Calculated properties

When monoclinic lanthanum manganese rhodium oxide La2MnRhO6 (space group #12) is calculated with r2SCAN+U, the Weiss temperature is 9.4 K.
When tetragonal CdTh2N2Se2 (space group #137) is calculated with r²SCAN, the calculated minimum direct band gap is 2.02 eV and the bandgap calculated with spin–orbit coupling (SOC) is 1.89 eV.
We ran r2SCAN+U on tetragonal strontium niobium vanadium oxide Sr2NbVO6 (space group #87) and found that its net magnetic moment μ is 0.00 μB/atom.
We ran r2SCAN+rVV10 on monoclinic HgBrCl (space group #11) and found that its shortest Hg–Cl distance is 2.38 Å and its shortest Hg–Br distance is 2.49 Å.